DFT results

| crystal | symmetry | theory | lowest zone-center optical phonon frequency (negative if imaginary) [cm^-1] |
|---|---|---|---|
| AsSbCl₃I₃ | No. 143 | MACE-MPA-0+D3(BJ) (machine-learned potential) | 38.64 |